DFT results

With transition-state theory on HSE06-D3(BJ)//r2SCAN+rVV10, we obtain for the reaction [C2H3O2]* + Ru(acac)2(CO)2 → [C2H3O2]Ru(acac)2(CO)* + CO (Ru(acac)2(CO)2 = bis(acetylacetonato)dicarbonylruthenium) at a full inhibitor layer of acetic acid (bound by AcOH + OH* → C2H3O2* + H2O; 3.4 per nm²), less one molecule per cell, on amorphous SiO2 with 4.1 OH per nm² (1.45 nm² cell, gas at 10 Pa) (remark: not checked against measurements; an unconfirmed saddle; one patch of a glass that a learned potential made; the separated products may be too high; the slab has a lower form; with estimated vibrations) a log10 of the net rate per site in s⁻¹, ignoring competing reactions (150 °C) of -22.2, a log10 of the net rate per site in s⁻¹, ignoring competing reactions (250 °C) of -18.6 and a log10 of the net rate per site in s⁻¹, ignoring competing reactions (350 °C) of -16.2.